| formula | space group | functional | density [g/cm³] | mean distance to the nearest neighbour [Å] | lattice constant a [Å] | lattice constant b [Å] | lattice constant c [Å] | β of the conventional cell [°] |
|---|---|---|---|---|---|---|---|---|
| monoclinic Ni₃Ir₂Co₄ | C2/m, No. 12 | r2SCAN | 12.57 | 2.519 | 4.405 | 7.639 | 6.252 | 90.52 |